Computed values

With ωB97X-D3(BJ), we obtain for the gas-phase insertion RhCl3 + SiF2 → Rh(SiClF2)Cl2 (remark: a ground state's spin is unsure) a reaction entropy ΔS_r (298 K, 1 bar) of -151.5 J/(mol K) and a vibrational zero-point term in Δ_rH of 8.1 kJ/mol. Calculations on the vapor-phase protonolysis (η⁵-C5H5)Ta(CO)4 + HBr → TaBr(CO)₄ + CpH with ωB97X-D3(BJ) yield a reaction entropy ΔS_r (298 K, 1 bar) of 22.9 J/(mol K) and a vibrational zero-point term in Δ_rH of 8.0 kJ/mol.